DFT results

r2SCAN run on amorphous In-Ga-O with In:Ga = 1:5, O atom (bonded to 3 Ga; 3.46 Å from the defect) at interstitial H (charge -1; as a hydroxyl; nearest metals Ga at 2.3 Å, Ga at 2.8 Å, Ga at 2.8 Å, Ga at 2.8 Å and Ga at 3.2 Å) (remark: such values missed their lab check; a learned potential made the glass; the structure isn't a minimum in HSE06; metals trap two of the electrons, and in HSE06 such forms are almost never as stable as charge +1) finished: ¹⁷O NMR quadrupolar coupling parameter C_Q = 4.93 MHz, quadrupolar asymmetry = 0.47
r2SCAN run on amorphous In-Zn-O with In:Zn = 1:2, O atom (bonded to 4 Zn at 1.90 to 2.00 Å), quenched sample no. 7, free of defects (remark: such values missed their lab check; a learned potential made the glass; the sign means little, as η is near 1) finished: ¹⁷O NMR quadrupolar coupling parameter C_Q = -1.40 MHz, quadrupolar asymmetry = 0.95
LAK on r2SCAN geometries run on non-crystalline In–Ga–Zn oxide with [In]:[Ga]:[Zn] = 1:1:4, O atom (bonded to 1 In, 2 Ga and 1 Zn; 3.44 Å from the defect) at interstitial H (charge +1; as a hydroxyl; nearest metals Zn at 2.4 Å, Ga at 2.4 Å, Zn at 2.6 Å, In at 2.7 Å and Ga at 2.8 Å) (remark: such values missed their lab check; a learned potential made the glass; includes a lasting rearrangement of the glass) finished: ¹⁷O NMR quadrupolar coupling parameter C_Q = 1.88 MHz
HSE06 on r2SCAN geometries run on a-InGaZnO4 (cooling rate 270 K/ps), O atom (bonded to 2 Ga and 2 Zn; 3.54 Å from the defect) at an O vacancy with one H 3.0 Å away (charge -1; as H on metal; the missing O was bonded to 1 In, 1 Ga and 1 Zn; the metals nearest to the vacant site are Zn at 1.6 Å, In at 2.0 Å, Ga at 2.5 Å, Zn at 3.1 Å and Zn at 3.5 Å) (remark: such values missed their lab check; a learned potential made the glass; it may ionize in a larger cell; metals trap two of the electrons, and in HSE06 such forms are almost never as stable as charge +1; includes a lasting rearrangement of the glass) finished: ¹⁷O NMR quadrupolar coupling parameter C_Q = -2.54 MHz